Simulation summary

Compound, Space group, Case, Method, Remark, Result
tetragonal Cu₂MgSiTe₄, I4̄2m, "temperature: 300, bands: hse06, carriers: electrons, doping: 19", phonons at Γ and the response to a field (r2SCAN), -, DC dielectric constant specified in the AMSET settings 10.8; ħω_po 31 meV
hexagonal Zr₂AlN, P6₃/mmc, -, r2SCAN, -, "300 K resistivity of 8-nm-wide square nanowires from r2SCAN, corrected for spin-orbit interaction where applicable 37.7 uOhm cm; Drude relaxation time at 300 K (r2SCAN, with any spin-orbit correction) 11.9 fs; electrical resistivity due to phonon scattering at 77 K in the Ziman approximation, using r2SCAN with any correction for spin-orbit interaction 2.69 uOhm cm; plasma frequency (r2SCAN, with any SOC correction) 4.08 eV; temperature coefficient of the phonon-limited resistivity at 300 K (r2SCAN, with any spin-orbit correction) 0.401 % per K; resistivity anisotropy ρ_max/ρ_min (r2SCAN, with any spin-orbit correction) 1.34"
scheelite SrWO₄, I4₁/a, -, phonons at Γ and the response to a field (r2SCAN), -, DC dielectric constant specified in the AMSET settings 8.7; ħω_po 44 meV
Sr2Ga2TaSbO10, P2/c, (110) surface, r2SCAN, -, E_vac − E_VBM 5.03 eV
Ag2S3, C2/c, -, HSE06, -, magnetization M 0.00 μB/atom
MgZrN2, I41/amd, -, HSE06, -, highest principal lattice thermal conductivity at 300 K from the Peierls–Boltzmann equation with the HSE06 hybrid functional 13.53 W/(m K)
monoclinic Cu₂ZnGeTeS₃, Cm, temperature: 300, HSE06, -, "highest principal lattice thermal conductivity at 300 K from the Peierls–Boltzmann equation with the HSE06 hybrid functional 6.55 W/(m K); direction-averaged LTC in the isotopically pure limit at 300 K (phonon BTE at the HSE06 level) 5.91 W/(m K); four-phonon scattering rate normalized to the total rate for heat-carrying phonons at 300 K (BTE at the HSE06 level) 14.5 %; phonon mean free path at 50% cumulative lattice thermal conductivity at 300 K (BTE, HSE06) 128.2 nm; a-axis lattice thermal conductivity at 300 K (BTE, HSE06) 6.54 W/(m K); bb component of the lattice thermal conductivity tensor at 300 K (BTE with HSE06 force constants) 5.32 W/(m K)"
cubic Ga₄BiSb₃, P4̄3m, -, PBEsol, -, bulk modulus B0 49 GPa
orthorhombic Cs₆Ni₅F₁₆, Cmce, -, HSE06, -, calculated electronic band gap 6.20 eV
cubic ZrIrBi, F4̄3m, -, r2SCAN, -, "largest eigenvalue of κ_lat (r2SCAN, phonon BTE, T = 300 K) 12.53 W/(m K); lattice thermal conductivity enhancement on isotopic purification at 300 K (r2SCAN) 0.96 %"
monoclinic Tb₂Rh₂Ge, C2/c, -, r2SCAN, 4f moments left out, magnetization M 0.00 μB/atom
orthorhombic MgZn₂Se₃, Cmc2₁, (110) surface plane, r2SCAN+rVV10, -, specific surface energy 0.52 J m⁻²
rhombohedral SrZr(BO₃)₂, R3̄, (101̄4) surface plane, r2SCAN+rVV10, -, specific surface energy 1.00 J m⁻²
luzonite-type InGa₃P₄, -, -, "r2SCANh, of the electrons alone, at long wavelengths", -, birefringence 0.000; optical refractive index 3.002
tetragonal Mg₃₀ZnSnO₃₂, P4/mmm, -, r2SCAN+U, -, shear elastic modulus 119 GPa; elastic modulus (E) 287 GPa
monoclinic Na₄Mn₅O₁₂, C2, -, HSE06, -, calculated lowest direct bandgap 3.13 eV